Simulation summary

PET-MAD-S 1.6 (machine-learned potential) run on Y5Ti3N8 (R-3m) finished: compression modulus = 184 GPa